Formula	Symmetry	Case	Method	Diffusion barrier of potassium vacancies along the easiest route [eV]
KMgBO3	No. 198	ion: K, by: vacancy, directions: 1	r²SCAN (on a learned potential's structures, which DFT didn't relax again where its forces were small, with any size correction from that potential's own relaxations)	0.62